Computed values

1. melt-quenched amorphous InGaZnO₄ (quench rate 270 K/ps), O atom (bonded to 2 In and 1 Zn at 1.87 to 2.15 Å), no defects, quench #5: HSE06 on r²SCAN geometries (remark: such values missed their lab check; a learned potential made the glass) quadrupole coupling C_Q of ¹⁷O 2.81 MHz
2. amorphous SiO₂ with 4.1×10¹⁴ OH/cm², MoCl5 adsorbed on a full inhibitor layer of butyltrihydroxysilane (bound by Si(nBu)(OH)3 + H* → SiC4H11O2* + H2O; 2.8 per nm²), 1.45 nm² periodic slab, gas held at 10 Pa: transition-state theory on HSE06-D3(BJ)//r²SCAN+rVV10 (remark: not checked against measurements; one patch of a glass that a learned potential made; the slab has a lower form; with estimated vibrations) log10 of the equilibrium fractional coverage by the intact molecule, ignoring reactions (400 °C) -4.9